According to r2SCAN+rVV10, ZnAl2I8 [C2/m] has a closest Al–I contact distance of 2.50 Å and a closest Zn–I contact distance of 2.81 Å.
According to r2SCAN meta-GGA, Sc4TeSe3 [Pmmm] has a closest Sc–Se contact distance of 2.64 Å and a closest Sc–Te contact distance of 2.80 Å.
At the r2SCAN meta-GGA level, ZrCoNiGa [F-43m] shows a closest Co–Ga contact distance of 2.63 Å, a closest Zr–Co contact distance of 2.63 Å and a closest Zr–Ni contact distance of 2.63 Å.
According to r2SCAN+rVV10, BaAu2SnBi [P21/m] has a closest Au–Sn contact distance of 2.67 Å, a closest Au–Bi contact distance of 2.98 Å and a closest Ba–Au contact distance of 3.49 Å.
According to r2SCAN+rVV10, CsHg5Cl11 [C2/m] has a closest Hg–Cl contact distance of 2.32 Å and a closest Cs–Cl contact distance of 3.31 Å.
According to r2SCAN meta-GGA, CeAuIn [P-62m] has a closest Au–In contact distance of 2.87 Å and a closest Ce–Au contact distance of 3.17 Å.
At the r2SCAN+U level, ZnMnGe2O6 [P2_1/c] shows a closest Ge–O contact distance of 1.73 Å, a closest Zn–O contact distance of 1.93 Å and a closest Mn–O contact distance of 2.13 Å.
At the r2SCAN meta-GGA level, Y2Rh3PdGa4 [P-4m2] shows a closest Rh–Ga contact distance of 2.43 Å, a closest Pd–Ga contact distance of 2.48 Å and a closest Y–Ga contact distance of 3.19 Å.
At the r2SCAN+U level, SrCuF4 [I4_1/a] shows a closest Cu–F contact distance of 1.89 Å and a closest Sr–F contact distance of 2.45 Å.
According to r2SCAN+rVV10, MoSbOF9 [P2_1/c] has a closest Mo–O contact distance of 1.64 Å, a closest Mo–F contact distance of 1.80 Å and a closest Sb–F contact distance of 1.86 Å.
According to r2SCAN meta-GGA, Ag2NiMn2S6 [C2/m] has a closest Mn–S contact distance of 2.30 Å, a closest Ag–S contact distance of 2.37 Å and a closest Ni–S contact distance of 2.37 Å.
According to r2SCAN meta-GGA, Fe2RhPd2Pt [Pmc2_1] has a closest Fe–Rh contact distance of 2.52 Å, a closest Fe–Pt contact distance of 2.57 Å and a closest Fe–Pd contact distance of 2.58 Å.
At the r2SCAN meta-GGA level, Sc3Au2In2 [Cmmm] shows a nearest-neighbour Au–Au distance of 2.73 Å, a closest Au–In contact distance of 2.81 Å, a closest Sc–Au contact distance of 2.88 Å and a closest Sc–In contact distance of 3.15 Å.
At the r2SCAN+rVV10 level, Ti3SbTe3 [P6_3/m] shows a closest Ti–Te contact distance of 2.75 Å and a closest Ti–Sb contact distance of 2.80 Å.
According to r2SCAN meta-GGA, Y4Ag3In2 [C2/m] has a nearest-neighbour Ag–Ag distance of 2.68 Å, a closest Y–Ag contact distance of 2.93 Å and a closest Ag–In contact distance of 3.01 Å.
According to r2SCAN meta-GGA, Rh4PtZn2Sn [P4/mmm] has a closest Rh–Pt contact distance of 2.65 Å, a closest Rh–Zn contact distance of 2.65 Å and a closest Rh–Sn contact distance of 2.68 Å.
According to r2SCAN meta-GGA, La3Co2Ge3 [Cmcm] has a closest Co–Ge contact distance of 2.42 Å, a closest La–Ge contact distance of 2.98 Å and a closest La–Co contact distance of 3.10 Å.
According to r2SCAN+rVV10, Pb4PoS3 [Amm2] has a closest Pb–S contact distance of 2.88 Å and a closest Pb–Po contact distance of 3.17 Å.
At the r2SCAN meta-GGA level, K8Au2OSe [Cmmm] shows a closest K–O contact distance of 2.55 Å, a nearest-neighbour Au–Au distance of 2.90 Å and a closest K–Se contact distance of 3.16 Å.
At the r2SCAN meta-GGA level, Li7SbO6 [P1] shows a closest Li–O contact distance of 1.82 Å and a closest Sb–O contact distance of 1.99 Å.
According to r2SCAN+rVV10, La2AlSe [Cmcm] has a nearest-neighbour Al–Al distance of 2.71 Å and a closest La–Se contact distance of 3.01 Å.
According to r2SCAN meta-GGA, La2Ce3AcN6 [C2/m] has a closest Ce–N contact distance of 2.46 Å, a closest La–N contact distance of 2.63 Å and a closest Ac–N contact distance of 2.72 Å.
At the r2SCAN meta-GGA level, Fe2Co [P-1] shows a closest Fe–Co contact distance of 2.44 Å and a nearest-neighbour Fe–Fe distance of 2.46 Å.
At the r2SCAN+rVV10 level, PbBi6PtI12 [R-3] shows a closest Bi–Pt contact distance of 2.73 Å, a closest Bi–I contact distance of 3.10 Å and a closest Pb–I contact distance of 3.23 Å.
According to r2SCAN meta-GGA, Ba2HfTiN4 [P4mm] has a closest Ti–N contact distance of 1.80 Å, a closest Hf–N contact distance of 1.99 Å and a closest Ba–N contact distance of 2.83 Å.
At the r2SCAN meta-GGA level, Y4TiIr5 [P4/mmm] shows a closest Ti–Ir contact distance of 2.71 Å and a closest Y–Ir contact distance of 2.92 Å.
According to r2SCAN meta-GGA, tantalum borate [I4_1/amd] has a closest B–O contact distance of 1.47 Å and a closest Ta–O contact distance of 2.04 Å.
According to r2SCAN meta-GGA, strontium digermanide [P6_3mc] has a nearest-neighbour Ge–Ge distance of 2.58 Å and a closest Sr–Ge contact distance of 3.12 Å.
According to r2SCAN meta-GGA, La2Mg12Ag5 [R-3m] has a closest Mg–Ag contact distance of 2.83 Å, a nearest-neighbour Ag–Ag distance of 2.91 Å and a closest La–Ag contact distance of 3.54 Å.
According to r2SCAN+rVV10, UIBr6 [C2/m] has a closest U–Br contact distance of 2.64 Å and a closest I–Br contact distance of 2.70 Å.
At the r2SCAN meta-GGA level, Mn2Fe3 [P4/mmm] shows a nearest-neighbour Fe–Fe distance of 2.47 Å and a closest Mn–Fe contact distance of 2.61 Å.
At the r2SCAN meta-GGA level, Ca2Pt2Bi [C2/c] shows a nearest-neighbour Pt–Pt distance of 2.62 Å, a closest Pt–Bi contact distance of 2.77 Å and a closest Ca–Pt contact distance of 2.99 Å.